First-principles data

Formula, Symmetry, System, Method, Remark, Result
NbWMo₂Se₈, P6̄m2, "neutral antisite W on the Se sublattice (site 4 of 4), 36-atom supercell, referenced to the pure elements", r2SCAN+rVV10, -, formation energy E_f 5.8 eV
NiAs-type vanadium phosphide, P6₃/mmc, "(101̄0) surface, film thickness 5.4 Å", PBE, -, average DOS within approximately ±0.2 eV of the Fermi level 0.956 states/eV per atom
ordered Ta₀.₅Nb₀.₅P, Pmm2, "(010) surface, film thickness 5.0 Å", r2SCAN, -, surface energy σ 2.8 J m-2
MgCd2PAs, P3m1, -, PBEsol, -, bulk elastic modulus 63 GPa
aluminum nitride (AlN), -, "slab model of the (110) surface, ca. 9 Å thick", r2SCAN, -, CBM depth below vacuum 3.3 eV
NaSbO2, C2/c, -, TPSS, doubtful: it includes the strain energy of another functional's geometry, formation enthalpy -1.6 eV per atom
Nb2CrFe, P4/mmm, -, MACE-MPA-0 (machine-learned potential), -, formation enthalpy 0.0 eV per atom
alumina (Al₂O₃), R3m, "(112̄0) surface, film thickness 4.5 Å", HSE06, -, VBM depth below vacuum 7.4 eV